Simulation summary

We ran a mean-field microkinetic model on RPBE//rev-vdW-DF2 (worse than guessing on published processes) on thermal-mode ALD Mo on Mo(321) (precursor: MoO2Cl2, co-reactant: B2H6) (doses: 10 Pa for 2 s then 100 Pa for 10 s, with 5 s purges) (remark: this model missed its lab check; every site acts as a step edge in the model; saturation is unsure, as dense layers rebuild the surface; no growth of Mo, with solid B favoured; that may be false, as this functional puts deposition too far uphill) and found that its net Mo growth per cycle (200 °C) is 0.00 atoms/nm², its net Mo growth per cycle (300 °C) is 0.00 atoms/nm² and its net Mo growth per cycle (400 °C) is -0.012 atoms/nm².